First-principles data

monoclinic Hf2GaO4 (Pc, monoclinic) | DFT (r2SCAN) | volumetric mass density: 9.19 g/cm3 | formation energy with respect to competing phases: 78 meV per atom | cohesive energy (E_coh): 7.03 eV per atom | DOS at the Fermi level: 0.05 per eV per atom
Al2SiO5 (Pbam) | DFT (r2SCAN) | volumetric mass density: 3.62 g/cm3 | formation energy with respect to competing phases: 155 meV per atom | cohesive energy (E_coh): 6.31 eV per atom [experiment: Al2SiO5 (andalusite, Pnnm): density = 3.2 g/cm³ (293 K)]
tetragonal Be4MgCaP4 (I-4m2, tetragonal) | DFT (r2SCAN) | volumetric mass density: 2.34 g/cm3 | formation energy with respect to competing phases: 73 meV per atom | cohesive energy (E_coh): 3.90 eV per atom
orthorhombic Ga3La5Ba (Pnma, orthorhombic) | DFT (r2SCAN) | volumetric mass density: 6.29 g/cm3 | formation energy with respect to competing phases: 57 meV per atom | cohesive energy (E_coh): 3.79 eV per atom | DOS at the Fermi level: 0.83 per eV per atom
K2ZnSn (P63/mmc) | r2SCAN+rVV10 | volumetric mass density: 3.34 g/cm3 | cohesive energy (E_coh): 1.92 eV per atom | DOS at the Fermi level: 0.01 per eV per atom
tetragonal Mo2Nb3C (P4/nmm, tetragonal) | DFT (r2SCAN) | volumetric mass density: 8.86 g/cm3 | formation energy with respect to competing phases: 124 meV per atom | cohesive energy (E_coh): 6.59 eV per atom | DOS at the Fermi level: 0.79 per eV per atom
orthorhombic TiK2O2S (Cmcm, orthorhombic) | DFT (r2SCAN) | volumetric mass density: 2.77 g/cm3 | formation energy with respect to competing phases: -18 meV per atom | cohesive energy (E_coh): 4.87 eV per atom
NbAu4 (I4/mmm) | DFT (r2SCAN) | volumetric mass density: 16.70 g/cm3 | cohesive energy (E_coh): 4.12 eV per atom | DOS at the Fermi level: 0.472 per eV per atom
BaFe12O19 (P63/mmc) | r2SCAN+U | volumetric mass density: 5.26 g/cm3 | formation energy with respect to competing phases: 0 meV per atom [experiment: density = 5.28 g/cm³ (magnetoplumbite, M-type)]
tetragonal IrRb3O4 (I4/mmm, tetragonal) | DFT (r2SCAN) | volumetric mass density: 5.37 g/cm3 | formation energy with respect to competing phases: -51 meV per atom | cohesive energy (E_coh): 3.95 eV per atom
hexagonal SnSr3OS4 (P6_3/mmc, hexagonal) | DFT (r2SCAN) | volumetric mass density: 3.93 g/cm3 | formation energy with respect to competing phases: 272 meV per atom | cohesive energy (E_coh): 4.36 eV per atom
monoclinic W2InYN6 (C2/c, monoclinic) | DFT (r2SCAN) | volumetric mass density: 7.49 g/cm3 | formation energy with respect to competing phases: 47 meV per atom | cohesive energy (E_coh): 5.84 eV per atom